Crystal; Symmetry; System; Theory; Mean atomic volume [Å3/atom]
GeSi3C3Sn; P3m1; external pressure of 3 GPa; GFN1-xTB (tight binding); 13.9
PbSnSbCl; R3m; (0001)-plane biaxial strain: +2%; GGA-PBEsol; 30.0